First-principles data

Formula	System	Functional	Remark	¹⁷O C_Q [MHz]
low-density amorphous structure of InGaZnO₄ at 5.53 grams per cubic centimetre	O atom (bonded to 1 In and 2 Ga at 1.84 to 2.32 Å), defect-free, quenched sample 2	HSE06 on r²SCAN geometries	such values missed their lab check; a learned potential made the glass	6.03